Computed values

polar orthorhombic (Pca21) ZrO2 with Ba on 3.12% of the cation sites and W on 3.12% of the cation sites, stress-free, one quasi-random Zr30BaWO64 cell by r2SCAN+rVV10 -> ρ 6.159 g cm⁻³, effective polar optical phonon frequency 287 cm^-1
amorphous In-Ga oxide (In:Ga = 3:1), O atom (bonded to 2 In and 1 Ga; 2.90 Å from the defect) at an O vacancy (charge +2; the missing O was bonded to 3 In; nearest metals In at 2.5 Å, In at 2.6 Å, In at 2.9 Å, Ga at 3.1 Å and In at 3.2 Å) by HSE06 on r2SCAN geometries (remark: such values missed their lab check; a learned potential made the glass; includes a lasting rearrangement of the glass) -> C_Q(¹⁷O) 4.14 MHz
heavily phosphorus-doped ZnTe (F-43m, 1.1×10²¹ dopant atoms/cm³ on 6.25% of the tellurium sites), neutral dopants in a periodic supercell, undoped r2SCAN+rVV10 lattice parameters by r²SCAN (remark: the same calculation in HSE06 missed its lab check) -> relative spin-orbit correction to the hole conductivity mass (host bands held rigid, equal hole density) 21 %
CO adsorbed on Mo(110) already carrying 8.9 Cl adatoms per square nanometre, surface cell area 1.12 nm² by optB88-vdW//rev-vdW-DF2 (remark: the same calculation in rev-vdW-DF2 missed its lab check on clean surfaces) -> adsorption energy (negative values indicate binding) -0.97 eV, weakening of adsorption relative to the clean surface (positive if weaker) 0.93 eV
monoclinic ZrO₂, substitutional iridium on the zirconium site, charge -2, spin 1/2, about C1 symmetry, nucleus: Ir with 4 O at 1.93 to 2.07 Å and 1 Zr at 2.83 Å, part of the defect and with the most spin by DD-PBE0 on HSE06 geometries (remark: transition-metal guests' couplings missed their lab check; this charge is never the stable one; the orbital term is left out, and may be large; the isotropic part lacks core polarization) -> anisotropic ¹⁹³Ir hyperfine constant b (A∥ = a + 2b) -22.3 MHz
hexagonal La2O3 (P-3m1), Co on La's site, charge +3, spin 5/2, about Cs symmetry, nucleus: O with 1 Co at 1.80 Å and 3 La at 2.59 to 2.75 Å, 1.8 Å from the atom with the most spin, mean of 2 alike by HSE (remark: a lower, rearranged state exists) -> p-projected spin magnetization within the atom's PAW sphere 0.368 electrons
reaction Rh(hfac)(CO)* → Rh(hfac)* + CO* on Rh(100), hfac: hexafluoroacetylacetonate by harmonic transition-state theory on rev-vdW-DF2 (remark: this method missed its lab check on barriers) -> decadic logarithm of the forward rate coefficient in s⁻¹ at 200 °C 8.0, decadic logarithm of the forward rate coefficient in s⁻¹ at 300 °C 8.9, decadic logarithm of the forward rate coefficient in s⁻¹ at 400 °C 9.5
reaction of OH⁻ with SiF₃-CH₂NH₂ in water that breaks the Si-C bond (cluster model of an as-made or post-plasma low-k film), associative pathway, 3 additional explicit waters, etchant concentration 1 mol/L by PBE0-D3(BJ)/SMD//B3LYP-D4 (remark: this method missed its lab check; the change with temperature is unreliable) -> log10 of the Eyring rate constant per bond (s⁻¹) at 80 °C and 1 M etchant -4.4
CuAu-I Ga₀.₅Al₀.₅As, substitutional gold on the gallium site, chemically ordered alloy by DD-RSH-CAM -> photoluminescence linewidth at 300 K for recombination of a valence-band hole with the defect in charge state -2 0.20 eV
amorphous Ga-Zn oxide (Ga:Zn = 2:1), O atom (of a hydroxyl; neighbours Zn at 2.03 Å (which has 4 O), Ga at 2.09 Å (5 O), Zn at 2.09 Å (4 O); H at 0.973 Å; 0.97 Å from the defect) at interstitial H (charge +1; as a hydroxyl; nearest metals Ga at 2.3 Å, Zn at 2.5 Å, Zn at 2.5 Å, Ga at 2.9 Å and Ga at 3.1 Å), 1 eV broadening, energy scale calibrated to ZnO's measured peak by LAK with a full core hole on r2SCAN geometries (remark: not checked against measurements; a learned potential made the glass) -> O K-edge absorption intensity at the top of peak 1 of 3 (as a cross section) 1.68 Mb, oxygen K-edge photoabsorption cross section at peak 2 of 3 0.98 Mb, O K-edge XANES peak cross-section (peak 3 of 3) 0.52 Mb
Si(001)/SiO₂/HfO₂ stack, O atom (bonded to 3 Hf at 2.04 to 2.10 Å; 2.5 Å from the defect's centre; 3.3 Å into the amorphous HfO2 from the SiO2/HfO2 interface nearest the channel's upper face) at an O vacancy (charge 0; 1.1 Å into the amorphous HfO2 from the SiO2/HfO2 interface nearest the channel's upper face) in a stack by HSE06 ΔSCF (remark: atoms' shifts narrowly missed their lab check; one small model of the interface) -> defect-induced shift in the O 1s binding energy of the same atom 0.01 eV
ordered Hf₀.₅Zr₀.₅O₂ (Pc), complex formed by a native oxygen interstitial and substitutional tantalum on the hafnium site, polar orthorhombic phase, Hf and Zr in alternate (001) planes, charge -2, spin 1/2, about C1 symmetry, nucleus: O with 1 Ta at 2.00 Å, 1 Zr at 2.10 Å, 2 Hf at 2.13 to 2.76 Å and 1 O at 2.27 Å, part of the defect, 2.0 Å from the atom with the most spin by r2SCAN on HSE06 geometries (remark: in a test radical the isotropic part was over 25% off the all-electron value) -> isotropic hyperfine interaction with the oxygen-17 nucleus -0.88 MHz, anisotropic ¹⁷O hyperfine coupling constant b (A∥ = a + 2b) -3.81 MHz